AuAg2In intermetallic (P-3m1, No. 164)
functional: r²SCAN+SOC
remark: doubtful
DOS within ~0.4 eV of EF: 0.268 states/eV per atom

TiSi2 (titanium silicide) (P3_212, No. 153), Sn substituting for Ti, on 1 of 9 sublattice sites
functional: DFT-PBEsol
DOS within ~0.4 eV of EF: 0.394 states/eV per atom

HfTiN (P3m1), neutral Ti interstitial, 27-atom cell
functional: r²SCAN+SOC
DOS within ~0.4 eV of EF: 0.473 states/eV per atom

Y4Co2NiGa intermetallic (Pmm2, No. 25)
functional: DFT-r2SCAN
DOS within ~0.4 eV of EF: 0.885 states/eV per atom
ΔH_mix relative to Y4Co3Ga (Pmm2) and Y4Ni3Ga (Pmm2): 42.58 meV per atom

TaNb2MoS8 (tantalum niobium molybdenum sulfide) (Cm, No. 8)
functional: HSE06+D3(BJ)
DOS within ~0.4 eV of EF: 0.401 states/eV per atom

TaNi9Sb2 (tantalum nickel antimonide) (P4/mmm, No. 123), neutral Ni vacancy (site 1 of 4), 48-site supercell
functional: N12
DOS within ~0.4 eV of EF: 0.656 states/eV per atom

Hf2TaS4Se2 (P-1, No. 2), Cl substituting for Se, on 1 of 8 sublattice sites
functional: DFT-r2SCAN
DOS within ~0.4 eV of EF: 0.285 states/eV per atom

Sc5Bi4Te (scandium bismuth telluride) (I4/m, No. 87)
functional: N12
DOS within ~0.4 eV of EF: 0.406 states/eV per atom

Ta4NbMo2C7 (tantalum niobium molybdenum carbide) (Cm, No. 8), Cr substituting for Mo (site 1 of 2), on 1 of 6 sublattice sites
functional: DFT-PBEsol
DOS within ~0.4 eV of EF: 0.400 states/eV per atom
spin polarization around the Fermi energy: 3.80 %
total spin magnetic moment of the cell: 1.652 Bohr magnetons
largest atomic spin magnetic moment: 1.631 Bohr magnetons

Mg3NbCo8 intermetallic (P3m1, No. 156)
functional: DFT-r2SCAN
DOS within ~0.4 eV of EF: 0.848 states/eV per atom
spin polarization around the Fermi energy: -49.18 %
largest atomic spin magnetic moment: 1.850 Bohr magnetons

Be2Hf intermetallic (Cmmm, No. 65)
functional: DFT (LDA)
DOS within ~0.4 eV of EF: 0.604 states/eV per atom

MnPd4Zn3 intermetallic (Pmmm, No. 47)
functional: r²SCAN+SOC
DOS within ~0.4 eV of EF: 0.254 states/eV per atom
largest atomic spin magnetic moment: 4.166 Bohr magnetons
maximum absolute local orbital moment: 0.012 Bohr magnetons

Zr2MnZn intermetallic (P4/mmm, No. 123), neutral antisite Mn on the Zn sublattice, 32-site supercell
functional: r²SCAN+SOC
DOS within ~0.4 eV of EF: 0.872 states/eV per atom

Ta3Nb4CN6 (I4mm), O substituting for N (site 3 of 6), 16.7% O
functional: DFT (LDA)
DOS within ~0.4 eV of EF: 0.392 states/eV per atom

Zr2Te (zirconium telluride) (C2/m, No. 12), neutral antisite Zr on the Te sublattice (site 2 of 2), 36-site supercell
functional: r²SCAN+SOC
DOS within ~0.4 eV of EF: 0.819 states/eV per atom

HfZr3SeTe7 (Pm, No. 6), neutral Te vacancy (site 2 of 7), 24-site supercell
functional: r²SCAN+D3(BJ)
DOS within ~0.4 eV of EF: 0.391 states/eV per atom

MoReS2Te2 (Imm2, No. 44)
functional: DFT (LDA)
DOS within ~0.4 eV of EF: 0.431 states/eV per atom

La6GeTe3S2 (C2/m)
functional: DFT (LDA)
DOS within ~0.4 eV of EF: 0.428 states/eV per atom

Zr2NbPt9 intermetallic (P4/mmm, No. 123), neutral antisite Nb on the Zr sublattice, 24-site supercell
functional: DFT-r2SCAN
DOS within ~0.4 eV of EF: 0.770 states/eV per atom

Ti5As3 (P63/mcm)
functional: v2-sregTM
DOS within ~0.4 eV of EF: 0.888 states/eV per atom

TiNbGaC (titanium niobium gallium carbide) (P-6m2, No. 187), neutral Ga vacancy (next to 6 Ga and 6 Ti), 32-site supercell
functional: optB88-vdW
DOS within ~0.4 eV of EF: 0.421 states/eV per atom

Pd7InSb2 (palladium indium antimonide) (I4/mmm, No. 139), neutral Pd vacancy (8-fold site), 30-site supercell
functional: MVS
DOS within ~0.4 eV of EF: 0.363 states/eV per atom

LaNb2Al4 intermetallic (I4/mmm, No. 139), vanadium substituting for Nb, on 1 of 8 sublattice sites
functional: r²SCAN+SOC
DOS within ~0.4 eV of EF: 0.689 states/eV per atom

Hf3PtCu2Zn3 intermetallic (P-62m, No. 189)
functional: SG4
DOS within ~0.4 eV of EF: 0.715 states/eV per atom